First-principles data

pristine W(110), reaction [C4H7O]* + Mo(PhEt)2 → [C4H7O]Mo(PhEt)* + PhEt (Mo(PhEt)2 = bis(ethylbenzene)molybdenum) at a full inhibitor layer of butanal (bound by butanal → C4H7O* + ½ H2; 4.0 per nm²), lateral cell area 1.48 nm², under 10 Pa of gas by transition-state theory on r2SCAN+rVV10 (remark: not checked against measurements; a structure isn't fully relaxed; from a constrained structure, not a true saddle; with estimated vibrations) => base-10 logarithm of the Arrhenius A factor for reaction from the adsorbed precursor state in s⁻¹ at 250 °C 11.6, log10 of the first-order rate constant for reaction of the adsorbed species, in s⁻¹, at 250 °C -6.2
bare Ru(0001), reaction Mo(NtBu)2(NMe2)2 → Mo(NtBu)(NMe2)2* + NtBu* (Mo(NtBu)2(NMe2)2 = bis(tert-butylimido)bis(dimethylamido)molybdenum), 1.57 nm² cell, gas at 10 Pa by transition-state theory on r2SCAN+rVV10 (remark: this method missed its lab check on sticking probabilities; other bonds change too; with estimated vibrations) => base-10 logarithm of the Arrhenius A factor for reaction from the adsorbed precursor state in s⁻¹ at 250 °C 14.0, log10 of the first-order rate constant for reaction of the adsorbed species, in s⁻¹, at 250 °C 10.4
OH-terminated amorphous HfO<sub>2</sub> (6.7 OH nm⁻²), reaction HfCl4 → HfCl3* + Cl* at a full inhibitor layer of 2,2,6,6-tetramethyl-3,5-heptanedione (enol) (bound by Hthd + OH* → C11H19O2* + H2O; 1.7 per nm²), less one molecule per cell,, lateral cell area 1.19 nm², under 10 Pa of gas by transition-state theory on r2SCAN+rVV10 (remark: not checked against measurements; one patch of a glass that a learned potential made; with estimated vibrations) => base-10 logarithm of the Arrhenius A factor for reaction from the adsorbed precursor state in s⁻¹ at 250 °C 12.7, log10 of the first-order rate constant for reaction of the adsorbed species, in s⁻¹, at 250 °C 8.0
OH-terminated amorphous Al<sub>2</sub>O<sub>3</sub> (7.2 OH nm⁻²), reaction Ru(tmm)(CO)3 → Ru(tmm)(CO)2* + CO (Ru(tmm)(CO)3 = tricarbonyl(trimethylenemethane)ruthenium) at a full inhibitor layer of butylphosphonic acid (bound by BuPO3H2 + OH* → PC4H10O3* + H2O; 5.4 per nm²), lateral cell area 1.11 nm², under 10 Pa of gas by transition-state theory on r2SCAN+rVV10 (remark: not checked against measurements; a structure isn't fully relaxed; a surface atom is drawn up, over an unknown barrier; from a constrained structure, not a true saddle; one patch of a glass that a learned potential made; the reference layer relaxed to a lower form; the slab has a lower form; with estimated vibrations) => base-10 logarithm of the Arrhenius A factor for reaction from the adsorbed precursor state in s⁻¹ at 250 °C 13.4, log10 of the first-order rate constant for reaction of the adsorbed species, in s⁻¹, at 250 °C -136.1
bare TiN(100) surface, reaction [C5H7O2]* + Ru(chd)(CO)3 → [C5H7O2]Ru(chd)(CO)2* + CO (Ru(chd)(CO)3 = tricarbonyl(1,3-cyclohexadiene)ruthenium) at a full inhibitor layer of acetylacetone (enol) (bound by Hacac → C5H7O2* + ½ H2; 3.4 per nm²), lateral cell area 1.78 nm², under 10 Pa of gas by transition-state theory on r2SCAN+rVV10 (remark: not checked against measurements; a structure isn't fully relaxed; from a constrained structure, not a true saddle; its electronic state is in doubt; with estimated vibrations) => base-10 logarithm of the Arrhenius A factor for reaction from the adsorbed precursor state in s⁻¹ at 250 °C 11.3, log10 of the first-order rate constant for reaction of the adsorbed species, in s⁻¹, at 250 °C -42.0
hydroxylated monoclinic ZrO<sub>2</sub> (-111) surface with a bridging OH density of 4.5 nm⁻², reaction O-H* + Hf(MeCp)2Me(OMe) → O-Hf(MeCp)2(OMe)* + CH4 (Hf(MeCp)2Me(OMe) = methoxo(methyl)bis(methylcyclopentadienyl)hafnium), lateral cell area 1.33 nm², under 10 Pa of gas by transition-state theory on r2SCAN+rVV10 (remark: this method missed its lab check on sticking probabilities; includes a rearrangement of the surface; other bonds change too; with estimated vibrations) => base-10 logarithm of the Arrhenius A factor for reaction from the adsorbed precursor state in s⁻¹ at 250 °C 13.5, log10 of the first-order rate constant for reaction of the adsorbed species, in s⁻¹, at 250 °C 7.9
a-Si<sub>3</sub>N<sub>4</sub> slab terminated by NH<sub>2</sub> (4.3 nm⁻²) and NH (4.3 nm⁻²), reaction [C6H5S]* + MoO2Cl2 → Cl* + [C6H5S]MoO2Cl at a full inhibitor layer of benzenethiol (bound by PhSH + NH2* → C6H5S* + NH3; 3.4 per nm²), lateral cell area 1.16 nm², under 10 Pa of gas by transition-state theory on r2SCAN+rVV10 (remark: not checked against measurements; its edge-sharing tetrahedra may be unusually reactive; one patch of a glass that a learned potential made; the slab has a lower form; with estimated vibrations) => base-10 logarithm of the Arrhenius A factor for reaction from the adsorbed precursor state in s⁻¹ at 400 °C 12.4, log10 of the first-order rate constant for reaction of the adsorbed species, in s⁻¹, at 400 °C -0.4
pristine Cu(111), reaction [C11H19O2]* + HfCp(NMe2)3 → NMe2* + [C11H19O2]Hf(C5H5)(NMe2)2* (HfCp(NMe2)3 = (cyclopentadienyl)tris(dimethylamido)hafnium) at a full inhibitor layer of 2,2,6,6-tetramethyl-3,5-heptanedione (enol) (bound by Hthd → C11H19O2* + ½ H2; 1.3 per nm²), lateral cell area 1.48 nm², under 10 Pa of gas by transition-state theory on r2SCAN+rVV10 (remark: not checked against measurements; from a constrained structure, not a true saddle; the top may be a constrained point on the way into the layer; with estimated vibrations) => base-10 logarithm of the Arrhenius A factor for reaction from the adsorbed precursor state in s⁻¹ at 250 °C 12.7, log10 of the first-order rate constant for reaction of the adsorbed species, in s⁻¹, at 250 °C -2.4
OH-terminated amorphous SiO<sub>2</sub> (4.1 OH nm⁻²), reaction [CHO2]* + HfCl4 → Cl* + [CHO2]HfCl3 at a full inhibitor layer of HCOOH (bound by HCOOH + OH* → CHO2* + H2O; 4.1 per nm²), less one molecule per cell,, lateral cell area 1.45 nm², under 10 Pa of gas by transition-state theory on r2SCAN+rVV10 (remark: not checked against measurements; an unconfirmed saddle; one patch of a glass that a learned potential made; the slab has a lower form; with estimated vibrations) => base-10 logarithm of the Arrhenius A factor for reaction from the adsorbed precursor state in s⁻¹ at 250 °C 13.1, log10 of the first-order rate constant for reaction of the adsorbed species, in s⁻¹, at 250 °C 4.9
H/Si<sub>0.5</sub>Ge<sub>0.5</sub>(100)-(2×1) (two H per dimer, one on each atom), reaction Si-H* + SiHCl3 → Si-Cl* + SiH2Cl2, lateral cell area 1.22 nm², under 10 Pa of gas by transition-state theory on r2SCAN+rVV10 (remark: this method missed its lab check on sticking probabilities; one random arrangement of the alloy; with estimated vibrations) => base-10 logarithm of the Arrhenius A factor for reaction from the adsorbed precursor state in s⁻¹ at 250 °C 12.0, log10 of the first-order rate constant for reaction of the adsorbed species, in s⁻¹, at 250 °C -2.7
Cu<sub>2</sub>O(100) with a bridging OH density of 5.6 nm⁻², as a model of the native oxide on Cu, reaction [C6H6N]* + Ru(EtCp)2 → EtCp* + [C6H6N]Ru(EtCp) (Ru(EtCp)2 = bis(ethylcyclopentadienyl)ruthenium) at a full inhibitor layer of aniline (bound by aniline + OH* → C6H6N* + H2O; 4.2 per nm²), lateral cell area 1.43 nm², under 10 Pa of gas by transition-state theory on r2SCAN+rVV10 (remark: not checked against measurements; a surface atom is drawn up, over an unknown barrier; from a constrained structure, not a true saddle; with estimated vibrations) => base-10 logarithm of the Arrhenius A factor for reaction from the adsorbed precursor state in s⁻¹ at 250 °C 14.0, log10 of the first-order rate constant for reaction of the adsorbed species, in s⁻¹, at 250 °C -37.8
pristine Co(0001), reaction Hf(NMe2)4 → Hf(NMe2)3* + NMe2* (Hf(NMe2)4 = tetrakis(dimethylamido)hafnium) at a full inhibitor layer of 3-hexyne (bound by hexyne → C6H9* + ½ H2; 3.4 per nm²), lateral cell area 1.47 nm², under 10 Pa of gas by transition-state theory on r2SCAN+rVV10 (remark: not checked against measurements; from a constrained structure, not a true saddle; with estimated vibrations) => base-10 logarithm of the Arrhenius A factor for reaction from the adsorbed precursor state in s⁻¹ at 250 °C 9.9, log10 of the first-order rate constant for reaction of the adsorbed species, in s⁻¹, at 250 °C -24.0
amorphous Ta2O5 with 4.7 OH per nm², reaction O-H* + MoOCl4 → O-MoCl4(OH)*, 1.27 nm² cell, gas at 10 Pa by transition-state theory on r2SCAN+rVV10 (remark: this method missed its lab check on sticking probabilities; includes a surface proton's move; one patch of a glass that a learned potential made; the slab has a lower form; with estimated vibrations) => base-10 logarithm of the Arrhenius A factor for reaction from the adsorbed precursor state in s⁻¹ at 250 °C 12.6, log10 of the first-order rate constant for reaction of the adsorbed species, in s⁻¹, at 250 °C 6.5